Simulation summary

crystal & case & theory & remark & W 4f7/2 core-level binding energy (CLBE, Fermi-level reference, aligned to one measured peak) [eV] & ΔBE(W 4f7/2) vs. the substrate peak [eV] \\
\hline
W(110) (clean surface) & surface W atom (bonded to 10 W, and to Si of the adsorbate; level with the adsorbate-free surface's top heavy atom) beside reacted SiH2 (split into Si (on W) and 2 × H (on W)), coverage = 0.88/nm2 & RPBE ΔSCF on r²SCAN+rVV10 geometries & its lab check passed, but had no case like this; other products may be lower & 31.05 & -0.34 \\